We ran r²SCAN+rVV10 on the short-circuited ZrB2/wz-Al0.75Y0.25N/ZrB2 heterostructure (Zr-terminated electrodes, all layers (0001)-oriented) (8 cation planes thick, ordered alloy with zigzag chains of the rarer cation, AlB2-type ZrB2 strained to fit the film, abrupt single-domain model) (remark: not checked against measurements) and found that its second in-plane principal strain ε2 of the electrode lattice-matched to the film (tension positive) is 1.6 % and its first principal strain ε1 of the electrode lattice-matched to the film (tension positive) is 5.6 %.
We ran r²SCAN+rVV10 on a tetragonal PbTiO3(001) thin film (space group P4mm) with iron (001) top and bottom electrodes shorted together (17 cation planes thick, ending in PbO, bcc Fe strained to fit the film, abrupt single-domain model) (remark: not checked against measurements) and found that its second in-plane principal strain ε2 of the electrode lattice-matched to the film (tension positive) is -4.0 % and its first principal strain ε1 of the electrode lattice-matched to the film (tension positive) is -4.0 %.